Computed values

Task: estimate the r²SCAN+rVV10 result for a (111)-oriented BaTiO₃/CaTiO₃ perovskite superlattice (3/1 cation-layer stacking, stress-free) (remark: not checked against measurements).
Answer: energy with respect to 0.75 BaTiO₃ + 0.25 CaTiO₃ in their perovskite phases 128.6 meV per formula unit